Simulation summary

Lu4AsS3 (I4/mmm) was studied in DFT-r2SCAN, where its unscreened intraband plasma energy equals 6.12 eV, its smallest principal value of unscreened ħω_p equals 5.79 eV, its lowest-energy plasmon equals 2.35 eV, its width of the transparency window above the plasmon equals 0.00 eV, its plasmonic quality factor −ε_1/ε_2 at 633 nm equals 2.4 and its solar absorptance of an opaque sample equals 33 %.
Within DFT-r2SCAN, Mg2Pd3Al5 (Cmc2_1) is found to have an unscreened intraband plasma energy of 4.44 eV, a smallest principal value of unscreened ħω_p of 3.21 eV, a lowest-energy plasmon of 15.69 eV, a plasmonic quality factor −ε_1/ε_2 at 633 nm of 0.52, a solar absorptance of an opaque sample of 31 % and a luminous transmittance T_lum for a 10 nm thin film of 22 %.